RPBE//rev-vdW-DF2 run on m-Nb12O29 (remark: not checked against measurements; has imaginary modes; open d shells are described poorly without a U) finished: ΔfG at T = 200 °C, harmonic, referenced to Nb(s) + O2(g) at p(O2) = 1 bar = -2.190 eV atom⁻¹, ΔfG at T = 300 °C, harmonic, referenced to Nb(s) + O2(g) at p(O2) = 1 bar = -2.126 eV atom⁻¹, ΔfG at T = 400 °C, harmonic, referenced to Nb(s) + O2(g) at p(O2) = 1 bar = -2.063 eV atom⁻¹
rev-vdW-DF2 run on hexagonal ZrP (remark: not checked against measurements) finished: harmonic Gibbs free energy of formation at 200 °C from solid Zr and black phosphorus = -1.427 eV atom⁻¹, harmonic Gibbs free energy of formation at 300 °C from solid Zr and black phosphorus = -1.420 eV atom⁻¹, harmonic Gibbs free energy of formation at 400 °C from solid Zr and black phosphorus = -1.413 eV atom⁻¹
RPBE//rev-vdW-DF2 run on beta-MoCl3 (remark: not checked against measurements; open d shells are described poorly without a U) finished: ΔfG at T = 200 °C, harmonic, referenced to Mo(s) + Cl2(g) at p(Cl2) = 1 bar = -0.492 eV atom⁻¹, ΔfG at T = 300 °C, harmonic, referenced to Mo(s) + Cl2(g) at p(Cl2) = 1 bar = -0.431 eV atom⁻¹, ΔfG at T = 400 °C, harmonic, referenced to Mo(s) + Cl2(g) at p(Cl2) = 1 bar = -0.371 eV atom⁻¹
rev-vdW-DF2 run on CsCl-type RuSi in Pm-3m (remark: not checked against measurements) finished: Gibbs free energy of formation at 200 °C (harmonic approximation) = -0.584 eV atom⁻¹, Gibbs free energy of formation at 300 °C (harmonic approximation) = -0.585 eV atom⁻¹, Gibbs free energy of formation at 400 °C (harmonic approximation) = -0.585 eV atom⁻¹
RPBE//rev-vdW-DF2 run on Nb5Si3 in No. 140 (remark: not checked against measurements) finished: Gibbs free energy of formation at 200 °C (harmonic approximation) = -0.648 eV atom⁻¹, Gibbs free energy of formation at 300 °C (harmonic approximation) = -0.642 eV atom⁻¹, Gibbs free energy of formation at 400 °C (harmonic approximation) = -0.636 eV atom⁻¹
optB88-vdW//rev-vdW-DF2 run on IrP2 in No. 14 (remark: not checked against measurements) finished: harmonic Gibbs free energy of formation at 200 °C from solid Ir and black phosphorus = -0.680 eV atom⁻¹, harmonic Gibbs free energy of formation at 300 °C from solid Ir and black phosphorus = -0.672 eV atom⁻¹, harmonic Gibbs free energy of formation at 400 °C from solid Ir and black phosphorus = -0.665 eV atom⁻¹
RPBE//rev-vdW-DF2 run on Ru2P in Pnma (remark: not checked against measurements; has imaginary modes) finished: harmonic Gibbs free energy of formation at 200 °C from solid Ru and black phosphorus = -0.406 eV atom⁻¹, harmonic Gibbs free energy of formation at 300 °C from solid Ru and black phosphorus = -0.408 eV atom⁻¹, harmonic Gibbs free energy of formation at 400 °C from solid Ru and black phosphorus = -0.410 eV atom⁻¹
optB88-vdW//rev-vdW-DF2 run on O3-NiO2 (remark: not checked against measurements) finished: ΔfG at T = 200 °C, harmonic, referenced to Ni(s) + O2(g) at p(O2) = 1 bar = -0.541 eV atom⁻¹, ΔfG at T = 300 °C, harmonic, referenced to Ni(s) + O2(g) at p(O2) = 1 bar = -0.475 eV atom⁻¹, ΔfG at T = 400 °C, harmonic, referenced to Ni(s) + O2(g) at p(O2) = 1 bar = -0.410 eV atom⁻¹
rev-vdW-DF2 run on MnP-type NiSi in No. 62 (remark: not checked against measurements) finished: Gibbs free energy of formation at 200 °C (harmonic approximation) = -0.491 eV atom⁻¹, Gibbs free energy of formation at 300 °C (harmonic approximation) = -0.491 eV atom⁻¹, Gibbs free energy of formation at 400 °C (harmonic approximation) = -0.491 eV atom⁻¹
optB88-vdW//rev-vdW-DF2 run on orthorhombic WP2 (remark: not checked against measurements) finished: harmonic Gibbs free energy of formation at 200 °C from solid W and black phosphorus = -0.345 eV atom⁻¹, harmonic Gibbs free energy of formation at 300 °C from solid W and black phosphorus = -0.339 eV atom⁻¹, harmonic Gibbs free energy of formation at 400 °C from solid W and black phosphorus = -0.334 eV atom⁻¹
rev-vdW-DF2 run on RuP3 in No. 2 (remark: not checked against measurements) finished: harmonic Gibbs free energy of formation at 200 °C from solid Ru and black phosphorus = -0.510 eV atom⁻¹, harmonic Gibbs free energy of formation at 300 °C from solid Ru and black phosphorus = -0.504 eV atom⁻¹, harmonic Gibbs free energy of formation at 400 °C from solid Ru and black phosphorus = -0.498 eV atom⁻¹
optB88-vdW//rev-vdW-DF2 run on Ta2P in Pnnm (remark: not checked against measurements) finished: harmonic Gibbs free energy of formation at 200 °C from solid Ta and black phosphorus = -0.670 eV atom⁻¹, harmonic Gibbs free energy of formation at 300 °C from solid Ta and black phosphorus = -0.664 eV atom⁻¹, harmonic Gibbs free energy of formation at 400 °C from solid Ta and black phosphorus = -0.658 eV atom⁻¹
rev-vdW-DF2 run on AlB2-type ZrB2 (remark: not checked against measurements) finished: Gibbs free energy of formation at 200 °C (harmonic approximation) = -1.029 eV atom⁻¹, Gibbs free energy of formation at 300 °C (harmonic approximation) = -1.024 eV atom⁻¹, Gibbs free energy of formation at 400 °C (harmonic approximation) = -1.020 eV atom⁻¹
r2SCAN+rVV10//rev-vdW-DF2 run on beta-RuP4 in No. 2 (remark: not checked against measurements) finished: harmonic Gibbs free energy of formation at 200 °C from solid Ru and black phosphorus = -0.509 eV atom⁻¹, harmonic Gibbs free energy of formation at 300 °C from solid Ru and black phosphorus = -0.503 eV atom⁻¹, harmonic Gibbs free energy of formation at 400 °C from solid Ru and black phosphorus = -0.497 eV atom⁻¹
r2SCAN+rVV10//rev-vdW-DF2 run on Rh3P2 in No. 115 (remark: not checked against measurements; has imaginary modes) finished: harmonic Gibbs free energy of formation at 200 °C from solid Rh and black phosphorus = -0.766 eV atom⁻¹, harmonic Gibbs free energy of formation at 300 °C from solid Rh and black phosphorus = -0.768 eV atom⁻¹, harmonic Gibbs free energy of formation at 400 °C from solid Rh and black phosphorus = -0.770 eV atom⁻¹
r2SCAN+rVV10//rev-vdW-DF2 run on MoO2Cl2 in No. 9 (remark: not checked against measurements; has imaginary modes) finished: harmonic free energy of formation at 200 °C from solid Mo and O2 gas at 1 bar and Cl2 gas at 1 bar = -1.329 eV atom⁻¹, harmonic free energy of formation at 300 °C from solid Mo and O2 gas at 1 bar and Cl2 gas at 1 bar = -1.265 eV atom⁻¹, harmonic free energy of formation at 400 °C from solid Mo and O2 gas at 1 bar and Cl2 gas at 1 bar = -1.202 eV atom⁻¹
RPBE//rev-vdW-DF2 run on PdBr2 in No. 15 (remark: not checked against measurements; counts from a falsely ferromagnetic state of an element; has imaginary modes) finished: ΔfG at T = 200 °C, harmonic, referenced to Pd(s) + Br2(g) at p(Br2) = 1 bar = -0.059 eV atom⁻¹, ΔfG at T = 300 °C, harmonic, referenced to Pd(s) + Br2(g) at p(Br2) = 1 bar = -0.008 eV atom⁻¹, ΔfG at T = 400 °C, harmonic, referenced to Pd(s) + Br2(g) at p(Br2) = 1 bar = 0.042 eV atom⁻¹
RPBE//rev-vdW-DF2 run on Mo8P5 in No. 6 (remark: not checked against measurements) finished: harmonic Gibbs free energy of formation at 200 °C from solid Mo and black phosphorus = -0.483 eV atom⁻¹, harmonic Gibbs free energy of formation at 300 °C from solid Mo and black phosphorus = -0.481 eV atom⁻¹, harmonic Gibbs free energy of formation at 400 °C from solid Mo and black phosphorus = -0.479 eV atom⁻¹
r2SCAN+rVV10//rev-vdW-DF2 run on Ti7Br16 in No. 58 (remark: not checked against measurements; has imaginary modes; open d shells are described poorly without a U) finished: ΔfG at T = 200 °C, harmonic, referenced to Ti(s) + Br2(g) at p(Br2) = 1 bar = -1.323 eV atom⁻¹, ΔfG at T = 300 °C, harmonic, referenced to Ti(s) + Br2(g) at p(Br2) = 1 bar = -1.266 eV atom⁻¹, ΔfG at T = 400 °C, harmonic, referenced to Ti(s) + Br2(g) at p(Br2) = 1 bar = -1.210 eV atom⁻¹
r2SCAN+rVV10//rev-vdW-DF2 run on WCl2 in Cmce (remark: not checked against measurements) finished: ΔfG at T = 200 °C, harmonic, referenced to W(s) + Cl2(g) at p(Cl2) = 1 bar = -0.674 eV atom⁻¹, ΔfG at T = 300 °C, harmonic, referenced to W(s) + Cl2(g) at p(Cl2) = 1 bar = -0.620 eV atom⁻¹, ΔfG at T = 400 °C, harmonic, referenced to W(s) + Cl2(g) at p(Cl2) = 1 bar = -0.567 eV atom⁻¹
rev-vdW-DF2 run on Hf3P2 in No. 62 (remark: not checked against measurements) finished: harmonic Gibbs free energy of formation at 200 °C from solid Hf and black phosphorus = -1.152 eV atom⁻¹, harmonic Gibbs free energy of formation at 300 °C from solid Hf and black phosphorus = -1.147 eV atom⁻¹, harmonic Gibbs free energy of formation at 400 °C from solid Hf and black phosphorus = -1.142 eV atom⁻¹
rev-vdW-DF2 run on B2 RhAl in Pm-3m (remark: not checked against measurements) finished: Gibbs free energy of formation at 200 °C (harmonic approximation) = -1.048 eV atom⁻¹, Gibbs free energy of formation at 300 °C (harmonic approximation) = -1.043 eV atom⁻¹, Gibbs free energy of formation at 400 °C (harmonic approximation) = -1.039 eV atom⁻¹
optB88-vdW//rev-vdW-DF2 run on AlCl3 in No. 12 (remark: not checked against measurements) finished: ΔfG at T = 200 °C, harmonic, referenced to Al(s) + Cl2(g) at p(Cl2) = 1 bar = -1.477 eV atom⁻¹, ΔfG at T = 300 °C, harmonic, referenced to Al(s) + Cl2(g) at p(Cl2) = 1 bar = -1.414 eV atom⁻¹, ΔfG at T = 400 °C, harmonic, referenced to Al(s) + Cl2(g) at p(Cl2) = 1 bar = -1.353 eV atom⁻¹
rev-vdW-DF2 run on ZrCl3 in No. 193 (remark: not checked against measurements; has imaginary modes; open d shells are described poorly without a U) finished: ΔfG at T = 200 °C, harmonic, referenced to Zr(s) + Cl2(g) at p(Cl2) = 1 bar = -1.632 eV atom⁻¹, ΔfG at T = 300 °C, harmonic, referenced to Zr(s) + Cl2(g) at p(Cl2) = 1 bar = -1.575 eV atom⁻¹, ΔfG at T = 400 °C, harmonic, referenced to Zr(s) + Cl2(g) at p(Cl2) = 1 bar = -1.519 eV atom⁻¹
rev-vdW-DF2 run on PdF2 in No. 61 (remark: not checked against measurements; counts from a falsely ferromagnetic state of an element; open d shells are described poorly without a U) finished: ΔfG at T = 200 °C, harmonic, referenced to Pd(s) + F2(g) at p(F2) = 1 bar = -0.888 eV atom⁻¹, ΔfG at T = 300 °C, harmonic, referenced to Pd(s) + F2(g) at p(F2) = 1 bar = -0.836 eV atom⁻¹, ΔfG at T = 400 °C, harmonic, referenced to Pd(s) + F2(g) at p(F2) = 1 bar = -0.785 eV atom⁻¹
optB88-vdW//rev-vdW-DF2 run on Ta3B2 in No. 127 (remark: not checked against measurements) finished: Gibbs free energy of formation at 200 °C (harmonic approximation) = -0.628 eV atom⁻¹, Gibbs free energy of formation at 300 °C (harmonic approximation) = -0.623 eV atom⁻¹, Gibbs free energy of formation at 400 °C (harmonic approximation) = -0.619 eV atom⁻¹
RPBE//rev-vdW-DF2 run on NbI4 in Cmc21 (remark: not checked against measurements) finished: ΔfG at T = 200 °C, harmonic, referenced to Nb(s) + I2(g) at p(I2) = 1 bar = -0.119 eV atom⁻¹, ΔfG at T = 300 °C, harmonic, referenced to Nb(s) + I2(g) at p(I2) = 1 bar = -0.055 eV atom⁻¹, ΔfG at T = 400 °C, harmonic, referenced to Nb(s) + I2(g) at p(I2) = 1 bar = 0.007 eV atom⁻¹
rev-vdW-DF2 run on RhSi in No. 62 (remark: not checked against measurements) finished: Gibbs free energy of formation at 200 °C (harmonic approximation) = -0.780 eV atom⁻¹, Gibbs free energy of formation at 300 °C (harmonic approximation) = -0.780 eV atom⁻¹, Gibbs free energy of formation at 400 °C (harmonic approximation) = -0.780 eV atom⁻¹
RPBE//rev-vdW-DF2 run on trigonal V6C5 (remark: not checked against measurements) finished: Gibbs free energy of formation at 200 °C (harmonic approximation) = -0.536 eV atom⁻¹, Gibbs free energy of formation at 300 °C (harmonic approximation) = -0.530 eV atom⁻¹, Gibbs free energy of formation at 400 °C (harmonic approximation) = -0.524 eV atom⁻¹
rev-vdW-DF2 run on V8N in P42/mnm (remark: not checked against measurements) finished: ΔfG at T = 200 °C, harmonic, referenced to V(s) + N2(g) at p(N2) = 1 bar = -0.287 eV atom⁻¹, ΔfG at T = 300 °C, harmonic, referenced to V(s) + N2(g) at p(N2) = 1 bar = -0.271 eV atom⁻¹, ΔfG at T = 400 °C, harmonic, referenced to V(s) + N2(g) at p(N2) = 1 bar = -0.255 eV atom⁻¹
RPBE//rev-vdW-DF2 run on gamma-Cu5Zn8 (remark: not checked against measurements) finished: Gibbs free energy of formation at 200 °C (harmonic approximation) = -0.093 eV atom⁻¹, Gibbs free energy of formation at 300 °C (harmonic approximation) = -0.092 eV atom⁻¹, Gibbs free energy of formation at 400 °C (harmonic approximation) = -0.090 eV atom⁻¹
r2SCAN+rVV10//rev-vdW-DF2 run on khatyrkite (CuAl2) (remark: not checked against measurements) finished: Gibbs free energy of formation at 200 °C (harmonic approximation) = -0.155 eV atom⁻¹, Gibbs free energy of formation at 300 °C (harmonic approximation) = -0.155 eV atom⁻¹, Gibbs free energy of formation at 400 °C (harmonic approximation) = -0.154 eV atom⁻¹